Computed values

We ran rev-vdW-DF2 on WNbS2Se2 [Pm] (-0.8% biaxial strain in the (001) plane) and found that its average DOS within approximately ±0.4 eV of the Fermi level is 0.405 states/eV per atom, its strain energy is 2.035 meV atom⁻¹ and its mean in-plane stress σ∥ (positive = tensile) is -1.859 GPa.

When a free-standing 2D crystal of InBr3 is calculated with HLE17, the ionization potential (IP) is 9.05 eV.

When AlAuO2 [R3m] is calculated with MACE-MPA-0 (machine-learned potential) (remark: doubtful: it relaxed to a cell whose proportions differ from the given one's by over 8%; without LO-TO splitting), the highest optical phonon frequency at Γ is 792 cm-1.

We ran DFT (r2SCAN) on CrCoY2O6 [R-3] and found that its magnetization M is 0.30 μB per atom.